Computed values

According to HSE06 hybrid DFT, orthorhombic Sr₂CuAgF₈ (space group Fmmm, no. 69) has a magnetic moment of 0.2 μB/atom. According to r2SCAN+D3(BJ)-ATM, TaTi2MoP4 (space group Pmm2) has a magnetic moment of 0.1 μB/atom. At the LAK level, cubic MnPd₂Pb (space group Fm-3m, no. 225) shows a magnetic moment of 1.1 μB/atom. At the vdW-DF2 level, trigonal CaMoAsO₆ (space group P312, no. 149) shows a magnetic moment of 0.0 μB/atom. According to HSE06 hybrid DFT, cubic Sr₂LuFeO₆ (space group Fm-3m, no. 225) (remark: not the ground state) has a magnetic moment of 0.3 μB/atom. According to DFT-LDA, tetragonal Y₃Co₂Ga (space group P4/mmm, no. 123) (-2.25% biaxial strain parallel to (001)) has a magnetic moment of 0.1 μB/atom. At the DFT-LDA level, cubic dicobalt silicide (space group Fm-3m, no. 225) (-2% biaxial strain parallel to (001)) shows a magnetic moment of 0.1 μB/atom. According to HSE06 hybrid DFT, trigonal BaMnZnF₆ (space group P312, no. 149) has a magnetic moment of 0.6 μB/atom. According to DFT (PBEsol), monoclinic CuPdNi₂ (space group P2/m, no. 10) has a magnetic moment of 0.3 μB/atom. According to LAK, CrPb4 (space group Im-3m) (remark: not the ground state) has a magnetic moment of 0.7 μB/atom. According to r2SCAN+SOC, CrFe4Pd (space group F-43m) has a magnetic moment of 2.6 μB/atom. At the SCAN level, LaFeMnSi2 (space group I-4m2) shows a magnetic moment of 1.1 μB/atom. According to rMS-RPBEl, rhombohedral CoPdNi₂ (space group R3m, no. 160) (+2.4% biaxial strain parallel to (0001)) has a magnetic moment of 0.9 μB/atom. At the DFT-LDA level, CsCl-type NiMn (+3% strain applied along the [001] axis) shows a magnetic moment of 2.1 μB/atom. According to r2SCAN meta-GGA, tetragonal YCuMnGe₂ (space group I-4m2, no. 119) has a magnetic moment of 0.7 μB/atom. At the DFT-LDA level, orthorhombic CrAu₅ (space group Cmmm, no. 65) ((001) biaxial strain, ε∥ = -2.25%, ε⊥ = 0) shows a magnetic moment of 0.0 μB/atom.